Q: What does rev-vdW-DF2 give for Nb3N2 (Immm, No. 71)?
A: The magnetic moment is 0.00 μB/atom.

Task: estimate the r2SCAN result for chalcopyrite CuBS2.
Answer: lattice thermal conductivity in its best direction at 300 K by the Boltzmann equation in r2SCAN 12.83 W/(m K)

Q: What does r2SCAN+rVV10 give for Li2CuSn2 (I4_1/amd, No. 141)?
A: The density is 5.64 g/cm³, the energy above competing phases is -43 meV/atom, the cohesive energy is 3.19 eV/atom and the states at Fermi level is 0.26 per eV per atom.

Task: estimate the r2SCAN result for Ca3Pr3Si4 (Amm2) (remark: 4f levels left out).
Answer: computed band gap 0.00 eV